Calculations on H3O⁺-assisted hydrolytic Si–C bond rupture in aqueous medium (Si(OH)3-CH(SiH3)2 cluster for SiC or SiCO) (dissociative reaction path, 1 M etchant, 3 added explicit waters) with ωB97M-V/SMD//B3LYP-D4 (remark: this method missed its lab check; no saddle was found, so a constrained structure stands in for it; probably too high, as the hydronium must stay beside the bond) yield a Gibbs energy ΔG of transition state 3 (silicon–oxygen bond formation) at 25 °C with respect to the reactants at infinite separation of 136.9 kJ/mol.
With transition-state theory on HSE06-D3(BJ)//r2SCAN+rVV10, we obtain for the ligand transfer F* + HCl → Cl* + HF, which hands Cl to a top In atom (originally bonded to 6 F) on (01-12) facet of InF3 (surface area of 1.17 nm² per cell) (remark: r2SCAN+rVV10 missed its lab check on barriers) a lg(r/s⁻¹) per free surface site at 250 °C, starting from the gas at a pressure of 1 Torr of 4.8, a lg(r/s⁻¹) per free surface site at 350 °C, starting from the gas at a pressure of 1 Torr of 4.5, a log10 of the kinetic constant in s⁻¹ for the adsorbed molecule passing over the barrier at 150 °C of 11.8, a log10 of the kinetic constant in s⁻¹ for the adsorbed molecule passing over the barrier at 250 °C of 11.9 and a log10 of the kinetic constant in s⁻¹ for the adsorbed molecule passing over the barrier at 350 °C of 12.0.
Calculations on the initial uptake of bis(ethylcyclopentadienyl)ruthenium after the inhibitor trimethoxy(propyl)silane (100 Pa; a full layer wherever it stays) on bare Ru(0001) against amorphous Si3N4 having 4.3 NH2 and 4.3 NH sites per nm² (precursor supplied at 10 Pa) with transition-state theory on rev-vdW-DF2//r2SCAN+rVV10 (no better than guessing on published processes) (remark: this method missed its lab check on sticking probabilities; first steps on ideal surfaces, not a film's selectivity; one patch of a glass that a learned potential made; the slab has a lower form; this approach missed its lab check on selectivity; uptake on Ru(0001) is rough; uptake on Si3N4 is rough) yield a log10 uptake rate on Ru(0001) minus log10 uptake rate on Si3N4 at 150 °C of 5.7, a log10 uptake rate on Ru(0001) minus log10 uptake rate on Si3N4 at 250 °C of 4.6 and a log10 uptake rate on Ru(0001) minus log10 uptake rate on Si3N4 at 350 °C of 3.8.
With HSE06, we obtain for wurtzite Al0.75Sc0.25N with O on 6.25% of the anion sites and compensating vacancies on 2.08% of the cation sites (stress-free, one quasi-random Al35Sc12N45O3 cell) (remark: this method missed its lab check) a calculated band gap (counting any defect levels) of 4.7 eV.